Computed values

Formula, Symmetry, System, experiment, Method, Result
cubic Ni₄O₈PbTi, F-43m, in the Ni₄TiGeO₈ lattice, -, DFT-LDA, net magnetic moment 0.52 μB/atom
trigonal AgCuPt, P3m1, -, -, EAM (force field), lowest optical phonon at the zone centre (negative if imaginary) 64.37 cm⁻¹
orthorhombic Bi₂GeS₂Te₂, Imm2, -, -, DFT (PBE), formation energy -0.13 eV/atom
NiAs-type platinum monobismuthide, -, -, "a = 4.315, c = 5.49 Å (NiAs type, powder, 298 K, X-ray diffraction)", DFT (PBEsol), lattice constant a 4.366 Å; lattice constant c 5.485 Å; density 14.82 g/cm³; mean distance to the nearest neighbour 2.806 Å; shortest distance from Bi to its first shell of neighbours 2.869 Å; longest distance from Bi to its first shell of neighbours 2.869 Å